First-principles data

Formula & Symmetry & System & Functional & Remark & Energy relative to the P21/m phase [meV atom⁻¹] \\
\hline
AuV & No. 221 & - & PBEsol+SOC & doubtful: it includes the strain energy of another functional's geometry & 170.3 \\
PbMgKCs & No. 40 & - & PBEsol+D3 & doubtful: it includes the strain energy of another functional's geometry & 6.92 \\
SnCaS2 & No. 129 & started as Pmn21 & PET-OMat-S (machine-learned potential) & - & 0.08 \\